Within DD-RSH-CAM, interstitial Ag in alpha-AlF3 (space group R-3c) is found to have a nearest-neighbour Ag–F distance, charge state +3 of 2.00 angstrom, a nearest-neighbour Ag–F distance, charge state +2 of 2.07 angstrom, a nearest-neighbour Ag–F distance, charge state +1 of 2.30 angstrom and a nearest-neighbour Ag–F distance, charge state 0 of 2.43 angstrom.